Calculated properties

TaFeP [Pnma] / r2SCAN meta-GGA / lattice constant a 6.085 Å / lattice constant b 3.569 Å / c-axis lattice parameter 6.882 Å / theoretical density 11.90 g/cm³ / ⟨dNN⟩ 2.345 Å
FeNi2Ga [P4/mmm] / GGA-PBEsol / enthalpy of formation -0.22 eV per atom
La3SO3 [R-3] / SevenNet-l3i5 (machine-learned potential) / enthalpy of formation -3.08 eV per atom
ZnSiSbP [I212121] / MACE-MPA-0 (machine-learned potential) / atomic volume 23.5 Å³/atom
Co4NiPt4Cu [Cm], under 3 GPa pressure / r2SCAN meta-GGA / net spin moment 1.00 μ_B/atom
C7H5Br2NO2 [P-1] / MN12-SX / calculated VBM–CBM gap 3.71 eV
SBr3 [Cm] / HSE06+D3 / mean S-site bond distance (CN = 5) 2.405 Å
Ru4FeAl3 [P4/mmm] / PBEsol+DMFT / largest long-lived d-shell local moment in the paramagnetic state 2.304 Bohr magnetons / highest instantaneous on-site magnetic moment of the d electrons 2.622 Bohr magnetons / quasiparticle mass enhancement factor m*/mb 1.635
Ta2SiC [P63/mmc] / DFT-LDA / density of states within about 0.2 eV of the Fermi energy 0.327 states/eV per atom
CsHfSb [P4/nmm] / DFT-LDA (remark: doubtful: it includes the strain energy of another functional's geometry) / enthalpy of formation -0.32 eV per atom
MgCd2SnO4 [Imm2], under 15 GPa pressure / PET-MAD-S 1.6 (machine-learned potential) / atomic volume 12.3 Å³/atom
HfVAl2N2 [Amm2] / GGA-PBEsol / density of states within about 0.2 eV of the Fermi energy 0.568 states/eV per atom